Calculated properties

DLPNO-CCSD(T)/CBS//B3LYP-D4 plus ωB97M-V/SMD solvation run on the aqueous oxidation of the Si-Si bond of SiH(SiH3)2-SiH3 (a cluster model of silicon) by Cl2, 3 further explicit waters, etchant at 1 mol/L, one-step oxidation (remark: this method missed its lab check) finished: Gibbs energy of the reactant complex relative to the separated reactants (25 °C) = 33.2 kJ/mol, Gibbs energy of the transition state relative to the separated reactants (Si-Cl forms, Si-O forms, Si-Si breaks, Cl-Cl breaks and H transfer, 25 °C) = 99.0 kJ/mol, Gibbs energy of the product complex relative to the separated reactants (25 °C) = -336.2 kJ/mol
r2SCAN+rVV10 run on Si₂Cl₆/β-Si₃N₄(0001) adsorption system with site densities of 6.0 per nm² for NH₂ and 6.0 per nm² for NH, coverage 0.67 per nm², intact finished: deformation energy of the surface = 1.08 eV, deformation energy of the adsorbate = 2.90 eV, interaction energy of the deformed adsorbate and surface = -4.76 eV, nonlocal dispersion term of the adsorption energy = -0.58 eV
RPBE//rev-vdW-DF2 run on SiH₂SiH₂* + SiH₃* formation from SiH₃SiH₂SiH₂* on the (210) plane of TiSi with a terminating Si layer (unit cell edges b < c < a) (remark: not checked against measurements; an adsorbate has partly split) finished: reaction energy (each species adsorbed separately) = -0.24 eV
DD-r2SCAN run on cubic Sc₂O₃ [Ia3̄, cubic], point defect Hᵢ, in its lowest form at each charge (remark: not checked against measurements) finished: transition level above valence band (+1/-1) = 4.30 eV, pressure coefficient of the transition level's height above the valence band (+1/-1) = 4 meV/GPa, pressure coefficient of the transition level's depth below the conduction band (+1/-1) = 4 meV/GPa
detailed balance with unit sticking on r2SCAN+rVV10//rev-vdW-DF2 run on SiH₂Br₂ on (131)-oriented C54 TiSi₂ with a mixed Si/Ti terminating layer (crystal axes chosen so that a < b < c) (remark: the same calculation in rev-vdW-DF2 missed its lab check on binding energies; an adsorbate has partly split; some starts fell apart, so it may be short-lived) finished: log10 of the desorption rate constant in s⁻¹ (200 °C) = -3.5, log10 of the desorption rate constant in s⁻¹ (300 °C) = 0.0, log10 of the desorption rate constant in s⁻¹ (400 °C) = 2.5
HSE run on O vacancy with added H near the amorphous Al₂O₃/amorphous SiO₂ interface, 1.2 Å into the amorphous Al2O3 from interface 1 (remark: one site in one model; the passivant doesn't stay bonded at the defect; its depth differs with its charge) finished: net spin moment (charge state +2) = 1 μB, length of the H atom's shortest bond, to O (charge state +2) = 1.005 Å, intrinsic atomic orbital (IAO) charge of the H atom (charge state +2) = 0.39 e, largest Hirshfeld spin of one atom, on Al (charge state +2) = 0.33 μB
harmonic transition-state theory on rev-vdW-DF2 run on O₃* dissociation to O₂* and O* on the PhEt-covered Ru(0001) surface (1.3 PhEt/nm²), 1.59 nm² cell, PhEt: ethylbenzene (remark: this method missed its lab check on clean surfaces' barriers; an adsorbed state may be short-lived; no saddle, as the path falls straight to the products; may be too fast, as any rise to the separated fragments isn't counted; a reactant or product has no intact minimum) finished: log10 of the backward rate constant in s⁻¹ (300 °C, per site at unit coverages) = -13.8
HSE06 on r2SCAN+rVV10 geometries run on monoclinic (P21/c) Hf₀.₅Zr₀.₅O₂ with Gd on 3.12% and Ga on 3.12% of cation sites and compensating vacancies on 1.56% of O sites, stress-free, one quasi-random Hf15Zr15GdGaO63 cell (remark: not checked against measurements; 4f levels left out) finished: computed band gap (counting any defect levels) = 5.3 eV
HSE06 on r2SCAN geometries run on amorphous InGaZnO4 (cooled at 3 K/ps), O atom (bonded to 1 In, 1 Ga and 1 Zn; 3.62 Å from the defect) at interstitial H (charge -1; as a hydroxyl; nearest metals Zn at 2.5 Å, Ga at 2.7 Å, Ga at 2.8 Å, Zn at 2.8 Å and In at 2.9 Å) (remark: such values missed their lab check; a learned potential made the glass; metals trap two of the electrons, and in HSE06 such forms are almost never as stable as charge +1) finished: quadrupole coupling C_Q of ¹⁷O = 5.30 MHz
optB88-vdW//rev-vdW-DF2 run on CHCHCHC(a) → CHCHC(a) + CH(a) on the platinum (111) surface (remark: not checked against measurements) finished: reaction energy (each species adsorbed separately) = 0.01 eV
r2SCAN+rVV10 run on clean Si0.25Ge0.75(001)-2×1, band of the Si-H stretch of SiH bonded to two Ge and Si (one mode per cell) at the reacting site after the step GeH4(g) → GeH3* + H* (at the two atoms of one dimer (bare Si and bare Si)), 2.5 nm² cell (remark: the product may have lower forms) finished: mean length of the stretching bonds = 1.493 Å, Cartesian force constant between the bond's two atoms (along the bond) = 16.1 eV/Å²
r²SCAN run on tetragonal Ti₂CN [I4₁/amd, tetragonal], an ordered alloy finished: mean Bader charge of Ti = 1.83 e, mean Bader charge of C = -1.90 e, mean Bader charge of N = -1.76 e